Tc2H (#164) by r²SCAN -> quadrupole coupling size (H) 0.0041 MHz, highest NQR line (H) 0.0031 MHz
MoLaRa2O6 (#12) by r²SCAN+U -> field gradient Vzz (Mo) 6.07 ×10²¹ V/m², field gradient's asymmetry (Mo) 0.09, quadrupole coupling size (Mo) 3.23 MHz, highest NQR line (Mo) 0.967 MHz
Ru3Fe6Sr18O34 (#12) by r²SCAN+U -> volume 14.1 Å³ per atom
Rh3Sr2Ge2 (#51) by r²SCAN -> energy of formation -0.63 eV per atom
Sn2NpKCl8 (#2) by r²SCAN+U -> volume 32.3 Å³ per atom
CaBiO3 (Pnma) by r²SCAN -> states at Fermi level with spin-orbit coupling 0.18 per eV per atom
SrTe2O5 (#14) by r²SCAN -> elastic constant (C11) 69.3 GPa, elastic constant (C12) 7.4 GPa, elastic constant (C13) 22.6 GPa, elastic constant (C22) 42.7 GPa, elastic constant (C23) 7.6 GPa, elastic constant (C33) 50.9 GPa
Sc4BBi2 (I4/mmm) by r²SCAN -> states at Fermi level with spin-orbit coupling 0.70 per eV per atom
Ga2Co2Mg (#127) by r²SCAN -> volume 13.6 Å³ per atom
Zn4Ag4La3 (#71) by r²SCAN -> electrons per atom (filled shells, La 5d) 2.5, band centre from the Fermi level (filled shells, La 5d) -1.93 eV, electrons per atom (filled shells, La 4f) 0.2, band centre from the Fermi level (filled shells, La 4f) -1.42 eV, electrons per atom (filled shells, Ag 4d) 9.8, band centre from the Fermi level (filled shells, Ag 4d) -5.14 eV
FeSr2O3 (#71) by r²SCAN+U -> elastic constant (C11) 148 GPa, elastic constant (C12) 50.6 GPa, elastic constant (C13) 50.4 GPa, elastic constant (C22) 207 GPa, elastic constant (C23) 101 GPa, elastic constant (C33) 210 GPa
ZnTa3C2 (#194) by r²SCAN -> wavelength (dip in reflectance) 420 nm, reflectance (dip in reflectance) 48 %
Mo2Hg2TeO9 (#14) by r²SCAN -> calculated least direct gap with spin-orbit coupling 2.32 eV
TlAg2MoCl8 (P-1) by r²SCAN+U+rVV10 -> largest spin moment within a sphere 2.12 μB
PtCu2S4 (#74) by r²SCAN -> absorption of a small sphere in water (400 to 700 nm) 17 μm²/μm³, absorption of a small sphere in water (700 to 1350 nm) 6.4 μm²/μm³
PbK2F6 (#164) by r²SCAN -> field gradient Vzz (K) -1.16 ×10²¹ V/m², field gradient's asymmetry (K) 0.00, quadrupole coupling size (K) 1.69 MHz, highest NQR line (K) 0.844 MHz, field gradient Vzz (Pb) 11.9 ×10²¹ V/m², field gradient's asymmetry (Pb) 0.00
Pt9ZrHf2 (#123) by r²SCAN -> reflectance (450 nm) 59 %, reflectance (550 nm) 53 %, reflectance (633 nm) 62 %, reflectance (650 nm) 62 %
Zn2Pt3W (#123) by r²SCAN -> electrons per atom (filled shells, W 5d) 4.9, band centre from the Fermi level (filled shells, W 5d) -3.36 eV, electrons per atom (filled shells, Pt 5d) 9.1, band centre from the Fermi level (filled shells, Pt 5d) -3.98 eV, electrons per atom (filled shells, Zn 3d) 10, band centre from the Fermi level (filled shells, Zn 3d) -7.56 eV
Ga5ScLa4 (#123) by r²SCAN -> width of hyperbolic range 0.00 eV, mean interband ε2 from 800 to 2500 nm 41
Gd2Hf2O7 (C2/m) by r²SCAN -> elastic constant (C44) 23.0 GPa, elastic constant (C55) 47.3 GPa, elastic constant (C66) 36.1 GPa, elastic constant (C15) -17.5 GPa, elastic constant (C25) 29.8 GPa, elastic constant (C35) 2.5 GPa
PuBi2Tl3Te6 (#12) by r²SCAN+rVV10 -> electron mass (along b) 6.8 m_e, electron mass (at 9° from [101]) 9.5 m_e, electron mass (at 12° from [10−1]) 29 m_e
RuLaPO (#129) by r²SCAN -> states at the Fermi level 0.30 per eV per atom
Ga2Ag5Sr (#71) by r²SCAN -> unscreened plasma energy of free electrons 5.51 eV, least unscreened plasma energy over polarisations 4.56 eV, lowest plasmon 8.11 eV, plasmonic quality −ε1/ε2 at 633 nm 1.2, sunlight absorbed by an opaque piece 26 %, daylight through a 10 nm film 37 %
TeSe2 (#166) by r²SCAN+rVV10 -> shear modulus 17.0 GPa, Young's modulus 42.9 GPa, Poisson ratio 0.26, density 5.71 g/cm³, hydrostatic bulk modulus 26.8 GPa, universal anisotropy index 2.1